Computed values

Crystal, Symmetry, Theory, Band center of the strongest IR absorption [cm⁻¹], Intensity of the strongest IR band [km/mol], sum of IR intensities [km/mol], Largest ωLO among the polar modes [cm⁻¹]
Ba4Bi2S, I4/mmm, r²SCAN+rVV10 and r²SCAN, 281, 752, 1910, 293
MnO8Se2Zn, I-4m2, r²SCAN+U and HSE06, 816, 2469, 5834, 942
CuC4N2H4Cl2, C2/m, r²SCAN+rVV10 and HSE06, 1433, 310, 1225, 3226
BKNa2O3, Pmmn, r²SCAN, 1162, 1035, 2982, 1340
CuF4Sr, Cmc21, r²SCAN and HSE06, 243, 256, 1283, 570
chalcostibite CuS2Sb, -, r²SCAN+rVV10 and r²SCAN, 204, 638, 1332, 348
S2Sb2Se, C2/m, r²SCAN+rVV10 and r²SCAN, 96, 708, 2772, 317
Br3CuK2, Pnma, r²SCAN+rVV10 and r²SCAN, 120, 101, 392, 180
C8H16Au2N8Zn, C2/m, r²SCAN+rVV10 and r²SCAN, 985, 849, 4990, 3515
melilite-type CoK2O7V2, -, r²SCAN+U and HSE06, 760, 3028, 7565, 987
Ag3Ca2O6Ru, C2/m, r²SCAN and HSE06, 564, 3151, 9297, 690
Ca4O20Si4Ti3Zr, P-1, r²SCAN, 472, 7209, 41700, 1020
Mg3B7O13F, R3c, r²SCAN, 948, 2235, 19794, 1432
Au2S2Sb, C2/m, r²SCAN+rVV10 and r²SCAN, 277, 131, 563, 357
Al2Si2O7, C2/m, r²SCAN, 917, 1545, 9513, 1354
AuAsSe, Pca21, r²SCAN+rVV10 and r²SCAN, 257, 51.1, 207, 261
2H-MoSeS, P63mc, r²SCAN+rVV10 and r²SCAN, 353, 44.2, 69.4, 442
AlIrO6Y, P-31c, r²SCAN and HSE06, 511, 4164, 9963, 758
Ba2Se4Si, P21/m, r²SCAN+rVV10 and r²SCAN, 418, 344, 1495, 451
tetragonal Ca3Mn2O7, -, r²SCAN+U and PBEsol+U, 607, 7051, 19643, 805
AgSeF5, Cc, r²SCAN, 390, 548, 2054, 686
Cu3NaTe2, R-3m, r²SCAN, 120, 201, 676, 203
O7Sc2V2, P-1, r²SCAN+U and HSE06, 404, 2864, 19272, 893
BiMnO3, Pnma, r²SCAN+U and HSE06, 299, 716, 5710, 661